First-principles data

compound & symmetry & system & method & remark & result \\
\hline
Sc3PtAg2 & Cmmm & - & r2SCAN & - & Vzz(Pt) 3.76 ×10²¹ V/m²; Pt-site field-gradient asymmetry parameter 0.00 \\
K2RhO3 & P63/mcm & - & HSE06 & - & size of the largest magnetic moment inside any rhodium atomic sphere 0.52 μ_B; size of the largest magnetic moment inside any oxygen atomic sphere 0.11 μ_B \\
Ba2CoSbO6 & C2/m & - & HSE06 & - & theoretical band gap Eg 2.6 eV \\
Mn2Co2Ni2InAl & P-4m2 & - & r²SCAN with spin–orbit coupling & - & MAE per unit volume -0.016 MJ/m³; MAE -0.0017 meV per magnetic atom \\
Cu2HgI5 & P1 & - & r²SCAN+U+rVV10 & - & Vzz(Hg) -27.6 ×10²¹ V/m²; Hg-site field-gradient asymmetry parameter 0.94; absolute value of the nuclear quadrupole coupling constant of mercury 258 MHz; highest zero-field quadrupole resonance frequency of the Hg nuclei 147 MHz \\
Mg14HfSn & Amm2 & - & r2SCAN & - & number of electrons per f.u. not assigned to any atom 0.47 \\
Li4IrTcO6 & C2 & - & r2SCAN & - & Vzz(Ir) -26.7 ×10²¹ V/m²; Ir-site field-gradient asymmetry parameter 0.22; absolute value of the nuclear quadrupole coupling constant of iridium 527 MHz; highest zero-field quadrupole resonance frequency of the Ir nuclei 265 MHz \\
tetragonal MnV2O4 & I41/a & - & r²SCAN+U shifted to the HSE06 gap & - & RI (long-wavelength limit) 2.15; electronic dielectric constant 4.61; real part of the complex refractive index at 589 nm 2.26; long-wavelength refractive-index anisotropy 0.082; Δn at 589 nm 0.114; Abbe no. 8.9 \\
cubic CsPbF3(100) contacted by TaN(10-11) (P-62m) & - & - & r²SCAN+rVV10 with HSE06 band edges & this method failed a lab check: a barrier's change between two metals on one substrate & barrier height ΦBn 1.12 eV \\
Ba3Lu2IrO9 & P-3m1 & - & r2SCAN & - & absolute value of the nuclear quadrupole coupling constant of iridium 31.4 MHz; highest zero-field quadrupole resonance frequency of the Ir nuclei 16.1 MHz \\
CuZn2AlTe4 & I-42m & - & GW (G₀W₀@r²SCAN) & - & theoretical band gap Eg 2.5 eV \\
zircon-type ScPO4 & - & C-on-O substitution, at the chemical potential limit most favorable to the defect & r²SCAN with HSE06 band edges & further charges may be stable & formation energy (charge +2, Fermi level at VBM) 0.03 eV \\
α-Al4SiC4 & - & - & HSE06 with spin–orbit coupling & - & intrinsic σ/τ along the a axis at 900 K 0.00012 ×10¹⁸ per Ω m s \\
LaIrCuSi2 & I-4m2 & - & r2SCAN & - & absolute value of the nuclear quadrupole coupling constant of iridium 342 MHz; highest zero-field quadrupole resonance frequency of the Ir nuclei 171 MHz \\
Na3Ce2MnS6 & C2/m & - & r2SCAN & - & Ce 5d orbital occupancy per atom 2.0; Ce 4f orbital occupancy per atom 1.1; mean energy of the filled cerium 4f states measured from the Fermi level -0.92 eV; Mn 3d orbital occupancy per atom 5.3; mean energy of the filled manganese 3d states measured from the Fermi level -3.09 eV; S 3p orbital occupancy per atom 4.9 \\
Rb2K6Au2O & P-31m & Mössbauer signal from 197Au nuclei & r2SCAN & - & quadrupole splitting ΔEQ of Au -0.57 mm/s; Vzz(Au) -5.39 ×10²¹ V/m²; Au-site field-gradient asymmetry parameter 0.00 \\